Simulation summary

Rb3CuMn2Cl9 [C2/m, no. 12] by r2SCAN+U shifted to the HSE06 gap => refractive index in the long-wavelength limit 1.99, ion-clamped dielectric constant 3.96, real part of the complex refractive index at 589 nm 2.60, zero-frequency electronic birefringence Δn(0) 0.244, birefringence at a wavelength of 589 nm 1.712, photon energy hν at the 1 per micron onset of direct absorption 1.53 eV
CdO [I4/m, no. 87] by r2SCAN shifted to the HSE06 gap => refractive index in the long-wavelength limit 2.02, ion-clamped dielectric constant 4.09, real part of the complex refractive index at 589 nm 2.27, zero-frequency electronic birefringence Δn(0) 0.022, birefringence at a wavelength of 589 nm 0.207, photon energy hν at the 1 per micron onset of direct absorption 1.63 eV; vs measured: CdO (cubic, Fm-3m): electronic permittivity = 5.3; CdO (phase not stated): refractive index = 2.49 (lithium light)
Ca2CdBiSb [Cmc21] by r2SCAN+rVV10 shifted to the HSE06 gap => refractive index in the long-wavelength limit 3.52, ion-clamped dielectric constant 12.4, real part of the complex refractive index at 589 nm 4.49, zero-frequency electronic birefringence Δn(0) 0.166, birefringence at a wavelength of 589 nm 0.448, photon energy hν at the 1 per micron onset of direct absorption 0.93 eV
Ca2BiAlO6 [P21/c] by r2SCAN shifted to the HSE06 gap => refractive index in the long-wavelength limit 2.05, ion-clamped dielectric constant 4.19, real part of the complex refractive index at 589 nm 2.13, zero-frequency electronic birefringence Δn(0) 0.012, birefringence at a wavelength of 589 nm 0.012, Abbe value 16
Na3MnIn3Br8 [R-3m] by r2SCAN+U+rVV10 shifted to the HSE06 gap => refractive index in the long-wavelength limit 1.99, ion-clamped dielectric constant 3.97, real part of the complex refractive index at 589 nm 2.08, zero-frequency electronic birefringence Δn(0) 0.094, birefringence at a wavelength of 589 nm 0.103, Abbe value 14
NH4YbCl3 [R3, no. 146] by r2SCAN shifted to the HSE06 gap => refractive index in the long-wavelength limit 1.66, ion-clamped dielectric constant 2.74, real part of the complex refractive index at 589 nm 1.69, zero-frequency electronic birefringence Δn(0) 0.003, birefringence at a wavelength of 589 nm 0.002, photon energy hν at the 1 per micron onset of direct absorption 3.13 eV
RbTlMnCl4 [P21/m, no. 11] by r2SCAN+U+rVV10 shifted to the HSE06 gap => refractive index in the long-wavelength limit 1.78, ion-clamped dielectric constant 3.16, real part of the complex refractive index at 589 nm 1.81, zero-frequency electronic birefringence Δn(0) 0.037, birefringence at a wavelength of 589 nm 0.042, Abbe value 31
FeScTeO6 [P42nm] by r2SCAN+U shifted to the HSE06 gap => refractive index in the long-wavelength limit 2.05, ion-clamped dielectric constant 4.22, real part of the complex refractive index at 589 nm 2.12, zero-frequency electronic birefringence Δn(0) 0.104, birefringence at a wavelength of 589 nm 0.108, Abbe value 23
Nd2HgO4 [C2/m, no. 12] by r2SCAN shifted to the HSE06 gap => refractive index in the long-wavelength limit 2.05, ion-clamped dielectric constant 4.22, real part of the complex refractive index at 589 nm 2.10, zero-frequency electronic birefringence Δn(0) 0.136, birefringence at a wavelength of 589 nm 0.148, Abbe value 29
AgSbSiO5 [Pnna, no. 52] by r2SCAN shifted to the HSE06 gap => refractive index in the long-wavelength limit 1.76, ion-clamped dielectric constant 3.11, real part of the complex refractive index at 589 nm 1.79, zero-frequency electronic birefringence Δn(0) 0.029, birefringence at a wavelength of 589 nm 0.031, Abbe value 45
Am3O4Br [Cmcm, no. 63] by r2SCAN shifted to the HSE06 gap => refractive index in the long-wavelength limit 2.34, ion-clamped dielectric constant 5.46, real part of the complex refractive index at 589 nm 2.65, zero-frequency electronic birefringence Δn(0) 0.149, birefringence at a wavelength of 589 nm 0.239, photon energy hν at the 1 per micron onset of direct absorption 2.61 eV
Li6FeBr8 [I4/mmm, no. 139] by r2SCAN+U shifted to the HSE06 gap => refractive index in the long-wavelength limit 1.84, ion-clamped dielectric constant 3.37, real part of the complex refractive index at 589 nm 1.87, Abbe value 35, photon energy hν at the 1 per micron onset of direct absorption 4.49 eV, calculated excess of the optical onset over the energy gap 0.62 eV
K2PbSeS [P21/m] by r2SCAN+rVV10 shifted to the HSE06 gap => refractive index in the long-wavelength limit 2.29, ion-clamped dielectric constant 5.26, real part of the complex refractive index at 589 nm 2.74, zero-frequency electronic birefringence Δn(0) 0.282, birefringence at a wavelength of 589 nm 0.562, photon energy hν at the 1 per micron onset of direct absorption 2.00 eV
Cs5AtCl4 [I4/m, no. 87] by r2SCAN shifted to the HSE06 gap+SOC => refractive index in the long-wavelength limit 1.64, ion-clamped dielectric constant 2.68, real part of the complex refractive index at 589 nm 1.67, zero-frequency electronic birefringence Δn(0) 0.002, birefringence at a wavelength of 589 nm 0.002, Abbe value 31
Ce4AuN4Br3 [Amm2, no. 38] by r2SCAN shifted to the HSE06 gap => refractive index in the long-wavelength limit 2.95, ion-clamped dielectric constant 8.71, real part of the complex refractive index at 589 nm 4.09, zero-frequency electronic birefringence Δn(0) 0.172, birefringence at a wavelength of 589 nm 0.189, photon energy hν at the 1 per micron onset of direct absorption 2.11 eV
C9H19O5P [P-1] by r2SCAN+rVV10 shifted to the HSE06 gap => refractive index in the long-wavelength limit 1.63, ion-clamped dielectric constant 2.65, real part of the complex refractive index at 589 nm 1.64, zero-frequency electronic birefringence Δn(0) 0.023, birefringence at a wavelength of 589 nm 0.023, Abbe value 70
C13H11FO4 [P-1, no. 2] by r2SCAN+rVV10 shifted to the HSE06 gap => refractive index in the long-wavelength limit 1.76, ion-clamped dielectric constant 3.09, real part of the complex refractive index at 589 nm 1.83, zero-frequency electronic birefringence Δn(0) 0.430, birefringence at a wavelength of 589 nm 0.539, Abbe value 13
AgTe [Pnma] by r2SCAN+rVV10 shifted to the HSE06 gap => refractive index in the long-wavelength limit 4.27, ion-clamped dielectric constant 18.2, real part of the complex refractive index at 589 nm 4.14, zero-frequency electronic birefringence Δn(0) 1.260, birefringence at a wavelength of 589 nm 0.336, photon energy hν at the 1 per micron onset of direct absorption 0.95 eV
C12H14Cl4CuF2N2 [P21/c] by r2SCAN+rVV10 shifted to the HSE06 gap => refractive index in the long-wavelength limit 1.76, ion-clamped dielectric constant 3.10, real part of the complex refractive index at 589 nm 1.82, zero-frequency electronic birefringence Δn(0) 0.070, birefringence at a wavelength of 589 nm 0.044, Abbe value 14
C3H12BiCl3N6S3 [Cc, no. 9] by r2SCAN+rVV10 shifted to the HSE06 gap => refractive index in the long-wavelength limit 1.93, ion-clamped dielectric constant 3.74, real part of the complex refractive index at 589 nm 2.01, zero-frequency electronic birefringence Δn(0) 0.069, birefringence at a wavelength of 589 nm 0.081, Abbe value 17
TlPuI4 [C2/m, no. 12] by r2SCAN+rVV10 shifted to the HSE06 gap => refractive index in the long-wavelength limit 2.08, ion-clamped dielectric constant 4.33, real part of the complex refractive index at 589 nm 2.17, zero-frequency electronic birefringence Δn(0) 0.097, birefringence at a wavelength of 589 nm 0.114, photon energy hν at the 1 per micron onset of direct absorption 2.53 eV
Hf2ON2 [P1, no. 1] by r2SCAN shifted to the HSE06 gap => refractive index in the long-wavelength limit 2.47, ion-clamped dielectric constant 6.12, real part of the complex refractive index at 589 nm 2.57, zero-frequency electronic birefringence Δn(0) 0.027, birefringence at a wavelength of 589 nm 0.030, Abbe value 21
ZrSnSeS3 [Pmn21] by r2SCAN+rVV10 shifted to the HSE06 gap => refractive index in the long-wavelength limit 2.93, ion-clamped dielectric constant 8.59, real part of the complex refractive index at 589 nm 3.34, zero-frequency electronic birefringence Δn(0) 0.406, birefringence at a wavelength of 589 nm 0.771, photon energy hν at the 1 per micron onset of direct absorption 1.51 eV
MgMnSnO4 [Imma, no. 74] by r2SCAN+U shifted to the HSE06 gap => refractive index in the long-wavelength limit 1.86, ion-clamped dielectric constant 3.47, real part of the complex refractive index at 589 nm 1.90, zero-frequency electronic birefringence Δn(0) 0.039, birefringence at a wavelength of 589 nm 0.041, Abbe value 24